bare Ru(0001), C atom (bonded to 2 H, C and P) of intact adsorbed BuPO3H2, coverage 0.63 per nm² / RPBE ΔSCF on r2SCAN+rVV10 geometries (remark: its lab check passed, but had no case like this) / BE(C 1s) relative to the Fermi edge with single-line experimental calibration: 285.01 eV